Compound & System & Functional & Remark & Result \\
\hline
single Li atom on freestanding 1T-HfS2 monolayer with one S vacancy in the top S layer & - & RPBE on r2SCAN+rVV10 geometries & the same calculation in r2SCAN+rVV10 missed its lab check; a site away from the opening is lower & binding energy (at its deepest site, against the free atom, positive if bound) 2.35 eV; energy relative to an adatom on the pristine sheet (at its deepest site) 0.25 eV \\
the reaction NiCp(NO)(g) + 2/3 Si3H8(g) → NiSi2(s) + 2 C2H2(g) + CO(g) + 5/3 H2(g) + NH3(g) & - & ωB97M(2) with measured sublimation enthalpies and rev-vdW-DF2's formation energy of the solid & the same calculation in ωB97M-V missed its lab check & reaction enthalpy at 298 K 0.50 eV \\
lone Ru adatom on the Au-alloyed Co(0001) surface, with Au in 25% of top-layer sites & - & RPBE & the same calculation in r2SCAN+rVV10 missed its lab check on metal adatoms; the added element's arrangement is assumed & adsorption energy from the free atom (negative if bound) -4.395 eV \\
paratellurite (TeO2) & interstitial Cl (Cl_i) & G0W0 from r2SCAN + r2SCAN relaxation energies & a lower state may be missing; the host's gap may be too narrow; not converged with the cell's size; not checked against measurements & transition level above valence band (+1/-1) 1.58 eV \\
AlN(10-10), with one NH2 on each top Al and one H on each top N & band of the antisymmetric N-H stretch of weakly hydrogen-bonded NH2 bonded to Al (3 modes per cell) at the reacting site after the step N-H* + HfCl4 → N-HfCl3* + HCl, 0.9 nm² cell & r2SCAN+rVV10 & noisy force constants; the product may have lower forms & Cartesian force constant between the bond's two atoms (along the bond) 41.1 eV/Å² \\
amorphous In-Ga-Zn oxide (In:Ga:Zn = 1:1:4) & O atom (bonded to 2 In, 1 Ga and 1 Zn; 3.99 Å from the defect) at an O vacancy holding one H (charge +1; as H on metal; the missing O was bonded to 1 In and 3 Zn; nearest metals Zn at 1.9 Å, Zn at 1.9 Å, Zn at 1.9 Å, In at 2.4 Å and Zn at 3.4 Å) & HSE06 on r2SCAN geometries & such values missed their lab check; a learned potential made the glass & quadrupole coupling C_Q of ¹⁷O 1.79 MHz \\
amorphous InGaZnO4 of low density (4.75 g/cm³) & O atom (bonded to 3 In; 3.34 Å from the defect) at an O vacancy holding one H (charge +1; as H on metal; the missing O was bonded to 2 In, 1 Ga and 1 Zn; nearest metals Ga at 2.0 Å, In at 2.0 Å, In at 2.5 Å, Zn at 2.8 Å and Zn at 3.5 Å) & LAK on r2SCAN geometries & such values missed their lab check; a learned potential made the glass & quadrupole coupling C_Q of ¹⁷O 5.29 MHz \\
amorphous In-Zn mixed oxide with a molar In-to-Zn ratio of 5:1 & In atom (bonded to 6 O at 2.12 to 2.41 Å), defect-free, melt-quenched sample 1 & HSE06 on r2SCAN geometries & such values missed their lab check, which had only other elements; a learned potential made the glass & quadrupole coupling C_Q of ¹¹⁵In -229 MHz \\
cubic perovskite SrTiO3 & C-on-O substitution (C_O) & r2SCAN & - & Bader charge of the C atom (defect charge +4) 1.09 e; Bader charge of the C atom (defect charge -2) -1.65 e \\
corundum (Al2O3) & interstitial H adjacent to a C-on-O substitution (H_i–C_O), charge -1, C1 symmetry, local vibrational mode: the 2nd highest of 4, a bend or wag of H across its bond to C & r2SCAN & - & share of the mode's kinetic energy (on the defect's H) 0.94; angle of the motion from the c axis (for the defect's H) 44 degrees \\
amorphous In-Zn mixed oxide with a molar In-to-Zn ratio of 1:2 & Zn atom (bonded to 4 O; 3.80 Å from the defect) at an O vacancy (charge +2; the missing O was bonded to 2 In and 2 Zn; nearest metals In at 2.2 Å, Zn at 2.3 Å, Zn at 2.4 Å, In at 2.6 Å and Zn at 3.4 Å) & LAK on r2SCAN geometries & such values missed their lab check; a learned potential made the glass; includes a lasting rearrangement of the glass & quadrupole coupling C_Q of ⁶⁷Zn -17.9 MHz \\
bare (0001) face of ruthenium & reaction Ru(tmm)(CO)3 → C7H5O3Ru* + H* (by C-H scission; Ru(tmm)(CO)3 = tricarbonyl(trimethylenemethane)ruthenium) at a full inhibitor layer of benzenethiol (bound by PhSH → C6H5* + S* + ½ H2; 1.9 per nm²), 1.57 nm² surface unit cell & r2SCAN+rVV10 & the inhibitors move aside, over an unknown barrier & Bader charge of the reacting Ru atom at the transition state 0.13 e; Bader charge of the reacting C atom at the transition state -0.34 e; Bader charge of the reacting H atom at the transition state -0.06 e \\